First-principles data

zinc-blende TeZn, H interstitial defect, charge +1, C3v symmetry / HSE06 at r²SCAN's lattice / H–Te bond length at the defect (64-site supercell, single k-point) 1.670 angstrom